First-principles data

We ran ωB97M-V//ωB97X-D3(BJ) on gaseous PtHMe (name: hydrido(methyl)platinum) (remark: not checked against measurements) and found that its adiabatic electron affinity is 0.93 eV.

We ran ωB97M-V//ωB97X-D3(BJ) on gaseous W(CO)3 (name: tricarbonyltungsten) and found that its adiabatic electron affinity is 1.68 eV.

When gaseous TaCl2(OH) (name: dichloro(hydroxo)tantalum) is calculated with CCSD(T)//ωB97X-D3(BJ) (remark: not checked against measurements; a ground state's spin is unsure), the adiabatic electron affinity (the anion is rearranged) is 1.03 eV.

When gaseous Cr(C6H6)(CO)3 (name: (benzene)tricarbonylchromium) is calculated with r²SCAN-D4//ωB97X-D3(BJ) (remark: not checked against measurements; the double hybrid and the other functionals disagree; the ion is at best metastable; a dipole-bound anion wouldn't show in this basis), the adiabatic electron affinity is 0.41 eV.

We ran PBE0-D3(BJ)//ωB97X-D3(BJ) on gaseous MgH(NEt2) (name: (diethylamido)hydridomagnesium) (remark: not checked against measurements; the ion is at best metastable) and found that its adiabatic electron affinity is 0.20 eV and its anion vertical detachment energy is 0.97 eV.

We ran r²SCAN-D4//ωB97X-D3(BJ) on gaseous Hf(NHMe)(NMe2)3 (name: tris(dimethylamido)(methylamido)hafnium) (remark: not checked against measurements; the ion is at best metastable) and found that its adiabatic electron affinity is -0.57 eV and its anion vertical detachment energy is 0.41 eV.

When gaseous WFCl (name: chlorofluorotungsten) is calculated with PBE0-D3(BJ)//ωB97X-D3(BJ) (remark: not checked against measurements; a ground state's spin is unsure; this method's vertical and adiabatic electronic energies are in an impossible order, so at least one is poor), the adiabatic electron affinity is 1.63 eV and the anion vertical detachment energy is 1.74 eV.

We ran PBE0-D3(BJ)//ωB97X-D3(BJ) on gaseous Sn(dmae)2 (name: bis(2-dimethylaminoethoxo)tin) (remark: not checked against measurements; the ion is at best metastable) and found that its adiabatic electron affinity (the anion is rearranged) is -0.25 eV and its anion vertical detachment energy (the anion is rearranged) is 1.29 eV.